amorphous ternary oxide containing gallium and zinc in a mole ratio of 5 to 1, Ga atom (with a share of the trapped electrons; neighbours O at 1.89, 1.91 and 1.95 Å; nearest metal Ga at 2.48 Å; 3.94 Å from the defect) at interstitial H (charge -1; as a hydroxyl; nearest metals Ga at 2.3 Å, Zn at 2.4 Å, Ga at 2.5 Å, Ga at 2.6 Å and Ga at 2.7 Å) / LAK ΔSCF on r2SCAN geometries (remark: not checked against measurements; a learned potential made the glass; metals trap two of the electrons, and in HSE06 such forms are almost never as stable as charge +1; includes a lasting rearrangement of the glass; without the cell's charged background, about 0.2 eV higher per unit of positive charge) / core-level Ga 2p binding-energy shift (relative to its element's mean in the defect-free film) -0.46 eV
amorphous In-Ga oxide (In:Ga = 1:2), Ga atom (neighbours O at 1.87, 1.90, 1.91, 1.98 and 1.99 Å; nearest metal Ga at 3.05 Å), defect-free, quenched sample 2 / r2SCAN ΔSCF (remark: not checked against measurements; a learned potential made the glass) / core-level Ga 2p binding-energy shift (relative to its element's mean in the defect-free film) 0.15 eV
amorphous phase of InGaZnO4 (270 K/ps quench), Ga atom (neighbours O at 1.82, 1.84, 1.87 and 1.94 Å; nearest metal Zn at 3.15 Å), melt-quench model no. 7, without defects / LAK ΔSCF on r2SCAN geometries (remark: not checked against measurements; a learned potential made the glass) / core-level Ga 2p binding-energy shift (relative to its element's mean in the defect-free film) 0.04 eV
zinc-blende GaAs, substitutional carbon on the arsenic site paired with an arsenic monovacancy, charge +2, atom: Ga with 1 C at 1.98 Å and 2 As at 2.46 Å, 2.0 Å from the defect / r2SCAN ΔSCF (remark: such values missed their lab check, which had only other elements; one k-point can split like atoms by about 0.3 eV) / core-level Ga 2p binding-energy shift (relative to the perfect crystal) 0.85 eV / initial-state part of the Ga 2p shift (relative to the perfect crystal) 0.78 eV / final-state (screening) part of the Ga 2p shift (relative to the perfect crystal) 0.07 eV
amorphous multicomponent oxide with In, Ga and Zn cations in a mole ratio of 2:2:1, Ga atom (with a share of the trapped electrons; neighbours O at 1.90, 1.94 and 1.98 Å; nearest metal In at 2.64 Å; 3.4 Å from the defect) at interstitial H (charge -1; as a hydroxyl; nearest metals Zn at 2.3 Å, Ga at 2.4 Å, Ga at 2.4 Å, In at 2.8 Å and In at 2.9 Å) / r2SCAN ΔSCF (remark: not checked against measurements; a learned potential made the glass; it may ionize in a larger cell; metals trap two of the electrons, and in HSE06 such forms are almost never as stable as charge +1; without the cell's charged background, about 0.2 eV higher per unit of positive charge) / core-level Ga 2p binding-energy shift (relative to its element's mean in the defect-free film) -0.54 eV
amorphous ternary oxide containing indium and gallium in a mole ratio of 3 to 1, random atom, defects: none / HSE06 ΔSCF on r2SCAN geometries (remark: not checked against measurements; a learned potential made the glass) / core-level Ga 2p binding-energy shift (relative to its element's mean in the defect-free film, mean over 8 sites) -0.08 eV / core-level Ga 2p binding-energy shift (relative to its element's mean in the defect-free film, lowest of 8 sites) -0.37 eV / core-level Ga 2p binding-energy shift (relative to its element's mean in the defect-free film, highest of 8 sites) 0.31 eV / scatter (1σ) of the core-level Ga 2p binding-energy shift (over 8 sites) 0.23 eV / core-level Ga 2p binding-energy shift (relative to its element's mean in the defect-free film, mean over the 5 sites where it's bonded to 4 O) -0.03 eV / core-level Ga 2p binding-energy shift (relative to its element's mean in the defect-free film, mean over the 3 sites where it's bonded to 5 O) -0.16 eV
amorphous multicomponent oxide with In, Ga and Zn cations in a mole ratio of 2:1:1, Ga atom (neighbours O at 1.84, 1.85 and 1.91 Å; H at 1.62 Å; nearest metal Zn at 2.69 Å; 1.62 Å from the defect) at an O vacancy holding one H (charge +1; as H on metal; the missing O was bonded to 2 Ga and 1 Zn; nearest metals Ga at 1.8 Å, Zn at 1.9 Å, Ga at 2.6 Å, Ga at 2.7 Å and Ga at 3.7 Å) / HSE06 ΔSCF on r2SCAN geometries (remark: not checked against measurements; a learned potential made the glass; without the cell's charged background, about 0.2 eV higher per unit of positive charge) / core-level Ga 2p binding-energy shift (relative to its element's mean in the defect-free film) 0.22 eV
hexagonal GaN, substitutional arsenic on the nitrogen site paired with a nitrogen monovacancy, charge +3, atom: Ga with 2 N at 1.86 Å and 1 As at 2.24 Å, 2.2 Å from the defect / PBEsol ΔSCF on r2SCAN geometries (remark: such values missed their lab check, which had only other elements) / core-level Ga 2p binding-energy shift (relative to the perfect crystal) 1.63 eV
amorphous ternary oxide containing gallium and zinc in a mole ratio of 1 to 2, Ga atom (neighbours O at 1.92, 1.93, 1.96 and 1.99 Å; H at 1.62 Å; nearest metal Zn at 2.97 Å; 1.62 Å from the defect) at an O vacancy holding two H (charge 0; as two H on metals; the missing O was bonded to 1 Ga and 3 Zn; nearest metals Zn at 1.6 Å, Ga at 1.9 Å, Zn at 1.9 Å, Zn at 3.0 Å and Zn at 3.2 Å) / HSE06 ΔSCF on r2SCAN geometries (remark: not checked against measurements; a learned potential made the glass) / core-level Ga 2p binding-energy shift (relative to its element's mean in the defect-free film) -0.23 eV
Si3N4 on the polar faces of GaN, Ga atom (bonded to 3 N at 1.98 to 2.01 Å and 1 Si at 2.52 Å; 0.0 Å from the defect's centre; 0.5 Å into the GaN from the interface at the Ga face (0001) of GaN) at a Ga dangling bond (backed by three N) (charge -1; 0.5 Å into the GaN from the interface at the Ga face (0001) of GaN) in a stack / PBEsol ΔSCF on HSE06 geometries (remark: atoms' shifts narrowly missed their lab check; one small model of the interface; the defect has rebonded away from its first site) / core-level Ga 2p binding-energy shift (relative to the mean line inside the GaN without the defect) -0.48 eV / initial-state part of the Ga 2p shift (relative to the mean line inside the GaN without the defect) -0.26 eV / final-state (screening) part of the Ga 2p shift (relative to the mean line inside the GaN without the defect) -0.22 eV
amorphous Ga2O3, Ga atom (neighbours O at 1.88, 1.91, 1.97 and 2.35 Å; H at 1.54 Å; nearest metal Ga at 3.08 Å; 1.54 Å from the defect) at an O vacancy holding one H (charge -1; as H on metal; the missing O was bonded to 3 Ga; nearest metals Ga at 1.7 Å, Ga at 1.9 Å, Ga at 2.3 Å, Ga at 3.4 Å and Ga at 3.6 Å) / HSE06 ΔSCF on r2SCAN geometries (remark: not checked against measurements; a learned potential made the glass; metals trap two of the electrons, and in HSE06 such forms are almost never as stable as charge +1; without the cell's charged background, about 0.2 eV higher per unit of positive charge) / core-level Ga 2p binding-energy shift (relative to its element's mean in the defect-free film) -0.08 eV
amorphous multicomponent oxide with In, Ga and Zn cations in a mole ratio of 3:2:1, Ga atom (neighbours O at 1.81, 1.85 and 1.89 Å; H at 1.61 Å; nearest metal Ga at 3.19 Å; 1.61 Å from the defect) at an O vacancy holding two H (charge +2; as one H on metal and a hydroxyl; the missing O was bonded to 2 In, 1 Ga and 1 Zn; nearest metals Ga at 1.9 Å, Zn at 2.4 Å, In at 2.7 Å, In at 3.0 Å and In at 3.7 Å) / r2SCAN ΔSCF (remark: not checked against measurements; a learned potential made the glass; without the cell's charged background, about 0.2 eV higher per unit of positive charge) / core-level Ga 2p binding-energy shift (relative to its element's mean in the defect-free film) 0.26 eV
amorphous multicomponent oxide with In, Ga and Zn cations in a mole ratio of 1:3:6, Ga atom (with a share of the trapped electrons; neighbours O at 1.86, 1.89 and 1.90 Å; nearest metal Ga at 2.51 Å; 1.67 Å from the defect) at an O vacancy (charge 0; the missing O was bonded to 1 In, 2 Ga and 1 Zn; nearest metals Ga at 1.7 Å, Ga at 1.7 Å, Zn at 1.8 Å, In at 2.7 Å and Ga at 3.2 Å) / LAK ΔSCF on r2SCAN geometries (remark: not checked against measurements; a learned potential made the glass) / core-level Ga 2p binding-energy shift (relative to its element's mean in the defect-free film) 0.07 eV
amorphous In-Ga-Zn oxide (In:Ga:Zn = 1:2:1), Ga atom (with a share of the trapped electrons; neighbours O at 1.89, 1.91 and 2.00 Å; nearest metal In at 2.76 Å; 1.65 Å from the defect) at an O vacancy (charge 0; the missing O was bonded to 1 In, 2 Ga and 1 Zn; nearest metals Ga at 1.6 Å, In at 1.7 Å, Ga at 2.5 Å, Zn at 2.6 Å and In at 3.8 Å) / HSE06 ΔSCF on r2SCAN geometries (remark: not checked against measurements; a learned potential made the glass) / core-level Ga 2p binding-energy shift (relative to its element's mean in the defect-free film) -0.83 eV
amorphous ternary oxide containing indium and gallium in a mole ratio of 1 to 5, Ga atom (neighbours O at 1.87, 1.91, 2.00 and 2.09 Å; H at 1.59 Å; nearest metal Ga at 3.01 Å; 1.59 Å from the defect) at an O vacancy holding two H (charge 0; as two H on metals; the missing O was bonded to 1 In and 3 Ga; nearest metals Ga at 2.1 Å, Ga at 2.1 Å, In at 2.3 Å, Ga at 2.8 Å and In at 3.5 Å) / r2SCAN ΔSCF (remark: not checked against measurements; a learned potential made the glass) / core-level Ga 2p binding-energy shift (relative to its element's mean in the defect-free film) -0.48 eV
pseudomorphic GaP/Si(001), Ga atom (bonded to 4 P at 2.36 Å; 8.2 Å into the GaP from the interface) in a stack / HSE06 ΔSCF (remark: atoms' shifts narrowly missed their lab check; one small model of the interface) / core-level Ga 2p binding-energy shift (relative to the mean line inside the GaP) 0.00 eV
amorphous In-Ga-Zn oxide (In:Ga:Zn = 1:3:2), Ga atom (neighbours O at 1.83, 1.86, 1.87 and 1.89 Å; nearest metal Ga at 3.09 Å; 2.32 Å from the defect) at interstitial H (charge +1; as a hydroxyl; nearest metals Ga at 2.3 Å, Zn at 2.4 Å, Ga at 3.3 Å, Zn at 3.3 Å and Zn at 3.4 Å) / r2SCAN ΔSCF (remark: not checked against measurements; a learned potential made the glass; without the cell's charged background, about 0.2 eV higher per unit of positive charge) / core-level Ga 2p binding-energy shift (relative to its element's mean in the defect-free film) 0.71 eV
amorphous In-Ga-Zn oxide (In:Ga:Zn = 2:3:1), Ga atom (neighbours O at 1.84, 1.90 and 1.91 Å; H at 1.53 Å; nearest metal Ga at 2.87 Å; 1.53 Å from the defect) at an O vacancy holding one H (charge -1; as H on metal; the missing O was bonded to 1 In, 2 Ga and 1 Zn; nearest metals Zn at 1.5 Å, Ga at 1.8 Å, Ga at 2.1 Å, Zn at 2.6 Å and In at 3.6 Å) / LAK ΔSCF on r2SCAN geometries (remark: not checked against measurements; a learned potential made the glass; metals trap two of the electrons, and in HSE06 such forms are almost never as stable as charge +1; without the cell's charged background, about 0.2 eV higher per unit of positive charge) / core-level Ga 2p binding-energy shift (relative to its element's mean in the defect-free film) -0.01 eV
amorphous In-Ga oxide (In:Ga = 1:1), Ga atom (neighbours O at 1.82, 1.85, 1.90 and 2.31 Å; H at 1.69 Å; nearest metal Ga at 2.95 Å; 1.69 Å from the defect) at an O vacancy holding one H (charge +1; as H on metal; the missing O was bonded to 3 In and 1 Ga; nearest metals Ga at 1.8 Å, In at 2.3 Å, In at 2.4 Å, Ga at 3.2 Å and In at 3.3 Å) / HSE06 ΔSCF on r2SCAN geometries (remark: not checked against measurements; a learned potential made the glass; without the cell's charged background, about 0.2 eV higher per unit of positive charge) / core-level Ga 2p binding-energy shift (relative to its element's mean in the defect-free film) 0.08 eV
amorphous In-Ga-Zn oxide (In:Ga:Zn = 3:1:1), Ga atom (neighbours O at 1.87, 1.90, 1.92 and 2.02 Å; H at 1.67 Å; nearest metal Zn at 2.92 Å; 1.68 Å from the defect) at an O vacancy holding one H (charge +1; as H on metal; the missing O was bonded to 3 In and 1 Ga; nearest metals Ga at 1.7 Å, In at 2.3 Å, In at 2.6 Å, In at 2.7 Å and In at 3.3 Å) / r2SCAN ΔSCF (remark: not checked against measurements; a learned potential made the glass; without the cell's charged background, about 0.2 eV higher per unit of positive charge) / core-level Ga 2p binding-energy shift (relative to its element's mean in the defect-free film) -0.06 eV
a-SiO2/a-InGaZnO4 stack, Ga atom (bonded to 4 O at 1.85 to 1.87 Å; 5.2 Å into the amorphous InGaZnO4 from the interface) in a stack / r2SCAN ΔSCF on HSE06 geometries (remark: atoms' shifts narrowly missed their lab check; one small model of the interface) / core-level Ga 2p binding-energy shift (relative to the mean line inside the amorphous InGaZnO4) 0.18 eV
amorphous ternary oxide containing indium and gallium in a mole ratio of 2 to 1, Ga atom (with a share of the trapped electrons; neighbours O at 1.88, 1.95 and 1.98 Å; nearest metal In at 2.60 Å; 2.37 Å from the defect) at interstitial H (charge -1; as a hydroxyl; nearest metals Ga at 2.4 Å, In at 2.7 Å, In at 2.8 Å, In at 2.8 Å and In at 3.2 Å) / LAK ΔSCF on r2SCAN geometries (remark: not checked against measurements; a learned potential made the glass; it may ionize in a larger cell; metals trap two of the electrons, and in HSE06 such forms are almost never as stable as charge +1; without the cell's charged background, about 0.2 eV higher per unit of positive charge) / core-level Ga 2p binding-energy shift (relative to its element's mean in the defect-free film) -0.45 eV
amorphous multicomponent oxide with In, Ga and Zn cations in a mole ratio of 2:1:2, Ga atom (with a share of the trapped electrons; neighbours O at 1.84, 1.85, 1.86 and 1.89 Å; nearest metal Ga at 2.96 Å; 2.4 Å from the defect) at an O vacancy (charge 0; the missing O was bonded to 1 In, 1 Ga and 1 Zn; nearest metals Zn at 1.7 Å, In at 1.8 Å, Ga at 2.4 Å, Zn at 2.9 Å and In at 3.2 Å) / HSE06 ΔSCF on r2SCAN geometries (remark: not checked against measurements; a learned potential made the glass) / core-level Ga 2p binding-energy shift (relative to its element's mean in the defect-free film) 0.08 eV
amorphous multicomponent oxide with In, Ga and Zn cations in a mole ratio of 1:1:4, Ga atom (with a share of the trapped electrons; neighbours O at 1.89, 1.91 and 1.94 Å; nearest metal Zn at 2.93 Å; 2.48 Å from the defect) at interstitial H (charge -1; as a hydroxyl; nearest metals Ga at 2.5 Å, In at 2.5 Å, In at 2.6 Å, In at 2.7 Å and Zn at 2.8 Å) / LAK ΔSCF on r2SCAN geometries (remark: not checked against measurements; a learned potential made the glass; it may ionize in a larger cell; metals trap two of the electrons, and in HSE06 such forms are almost never as stable as charge +1; includes a lasting rearrangement of the glass; without the cell's charged background, about 0.2 eV higher per unit of positive charge) / core-level Ga 2p binding-energy shift (relative to its element's mean in the defect-free film) -1.29 eV